Formula & Symmetry & System & Method & Remark & Electron affinity [eV] \\
\hline
BaHOCl & Pnma & (010) surface, 7.1 Å film & PBEsol & - & 1.09 \\
MgCu2Se2 (11-20) surface & R-3m, No. 166 & film thickness 11.7 Å & HSE06 & - & 3.94 \\
Sr2CN2F2 & P-3m1 & (11-20) surface, 6.0 Å film & LDA & - & 1.55 \\
tungsten dichloride dioxide & Cc, No. 9 & freestanding sheet, layer count 1 & HSE06 & - & 5.68 \\
Sb2SSe2 & R3m & sheet, 1 layer & HSE03 & doubtful & 5.08 \\
Y2Se3 & Fddd & (001) surface, 6.0 Å film & PBEsol & - & 3.34 \\
CsNa2Bi & P-3m1 & (10-10) surface, 9.7 Å film & HSE06 & - & 1.80 \\
Sn2TeS6 & P-31m, No. 162 & freestanding sheet, 4 ML & rVV10 & - & 5.44 \\